{"formula": "MnTi2O5", "sg": "Cc", "xc": "r2SCAN+U with the gap of HSE06, with independent particles", "imaginary refractive index k of the film at 193 nm": 1.17, "index of refraction of the film at 193 nm": 2.17}
{"formula": "nickel manganese sulfide Ni2MnS3", "sg": "R-3c", "xc": "r2SCAN with the gap of HSE06, with independent particles", "imaginary refractive index k of the film at 193 nm": 1.35, "index of refraction of the film at 193 nm": 2.37}
{"formula": "Mg2Zn2Te3I2", "sg": "I-4m2", "xc": "r2SCAN+rVV10 with the gap of HSE06, with independent particles", "imaginary refractive index k of the film at 193 nm": 1.94, "index of refraction of the film at 193 nm": 2.15}
{"formula": "intermetallic Mn5Sn7", "sg": "I4mm", "xc": "r2SCAN, with independent particles", "imaginary refractive index k of the film at 193 nm": 2.24, "index of refraction of the film at 193 nm": 0.95, "layer thickness d (OD = 3, λ = 193 nm) [nm]": 50}